Computed values

Compound & Symmetry & Theory & Result \\
\hline
titanium palladium oxide (Ti₃PdO) & I4/mcm, no. 140 & r²SCAN & C11 283 GPa; C12 136 GPa; C13 130 GPa; C33 228 GPa; C44 39.1 GPa; C66 95.8 GPa \\
KZnInCl4 & P21/m & r2SCAN+rVV10 & C46 -1.4 GPa \\
LiSrP3O9 & P-1 & r²SCAN & C44 24.0 GPa; C55 28.8 GPa; C66 34.7 GPa; C14 5.0 GPa; C15 0.3 GPa; C16 -20.0 GPa \\
tantalum phosphide (Ta₂P) & Pnnm, no. 58 & r²SCAN & C11 409 GPa; C12 138 GPa; C13 151 GPa; C22 395 GPa; C23 182 GPa; C33 352 GPa \\
C₁₆H₁₅N₃ & P-1, no. 2 & r2SCAN+rVV10 & C45 -1.9 GPa; C46 0.7 GPa; C56 -2.1 GPa \\
intermetallic Ca₂CoRhSn₄ & Amm2, no. 38 & r²SCAN & C11 110 GPa; C12 73.2 GPa; C13 32.4 GPa; C22 126 GPa; C23 28.6 GPa; C33 91.7 GPa \\
antiperovskite SrPt₃P & - & r²SCAN & C11 216 GPa; C12 78.8 GPa; C13 115 GPa; C33 240 GPa; C44 60.6 GPa; C66 51.7 GPa \\
lanthanum palladium scandium telluride (LaPdScTe₃) & P2₁/m, no. 11 & r2SCAN+rVV10 & C44 28.1 GPa; C55 15.9 GPa; C66 44.8 GPa; C15 -8.8 GPa; C25 -5.5 GPa; C35 0.0 GPa \\
LaPtAu & C2/m & r²SCAN & C44 27.4 GPa; C55 33.5 GPa; C66 24.5 GPa; C15 8.0 GPa; C25 17.6 GPa; C35 3.7 GPa \\
bismuth vanadium oxide (BiVO₃) & P2₁/c, no. 14 & r2SCAN+U & C44 92.5 GPa; C55 63.8 GPa; C66 73.0 GPa; C15 10.9 GPa; C25 -1.6 GPa; C35 -0.3 GPa \\
MnSc2S4 & C2/m & r²SCAN & C11 97.8 GPa; C12 28.9 GPa; C13 49.6 GPa; C22 138 GPa; C23 43.7 GPa; C33 121 GPa \\
SiAsS₃ & C2/m, no. 12 & r2SCAN+rVV10 & C46 6.5 GPa \\
LaAg(SO4)2 & P-3m1 & r²SCAN & C11 89.5 GPa; C12 58.7 GPa; C13 45.5 GPa; C33 92.1 GPa; C44 5.3 GPa; C14 -2.7 GPa \\
intermetallic Fe₄Rh₃Pt₂ & C2/m, no. 12 & r²SCAN & C44 99.0 GPa; C55 57.2 GPa; C66 108 GPa; C15 38.7 GPa; C25 -23.3 GPa; C35 -28.1 GPa \\
Cr₇(PO₄)₆ & P-1, no. 2 & r2SCAN+U & C44 92.1 GPa; C55 52.2 GPa; C66 60.6 GPa; C14 -20.5 GPa; C15 -12.6 GPa; C16 0.5 GPa \\
PdSn3 & Cmce & r²SCAN & C44 33.0 GPa; C55 24.7 GPa; C66 22.3 GPa \\
LaTiVO6 & P3 & r²SCAN & C11 242 GPa; C12 115 GPa; C13 83.7 GPa; C33 169 GPa; C44 49.0 GPa; C14 -4.9 GPa \\
scandium sulfide (Sc₆S₅) & C2/m, no. 12 & r²SCAN & C44 66.9 GPa; C55 70.2 GPa; C66 49.5 GPa; C15 -22.2 GPa; C25 20.0 GPa; C35 0.0 GPa \\
AgAlGeTe4 & I-4 & r2SCAN+rVV10 & C11 48.2 GPa; C12 22.8 GPa; C13 28.4 GPa; C33 49.9 GPa; C44 25.6 GPa; C66 24.7 GPa \\
intermetallic Sc₂Zr₃Co₂ & C2/m, no. 12 & r²SCAN & C11 134 GPa; C12 62.2 GPa; C13 63.1 GPa; C22 154 GPa; C23 62.3 GPa; C33 141 GPa \\
Ni₂Fe₃Nb(PO₄)₆ & R3, no. 146 & r2SCAN+U & C11 245 GPa; C12 116 GPa; C13 88.2 GPa; C33 199 GPa; C44 50.5 GPa; C14 -0.4 GPa \\
Ni(UO2)2(AsO4)2·12H2O & P-1 & r2SCAN+U+rVV10 & C45 0.2 GPa; C46 0.4 GPa; C56 -1.3 GPa \\
C₁₆H₁₀FNOS & P-1, no. 2 & r2SCAN+rVV10 & C11 16.9 GPa; C12 8.3 GPa; C13 10.7 GPa; C22 16.2 GPa; C23 10.6 GPa; C33 23.8 GPa \\
CdV₂(P₂O₇)₂ & P-1, no. 2 & r2SCAN+U & C45 21.4 GPa; C46 -0.8 GPa; C56 20.9 GPa \\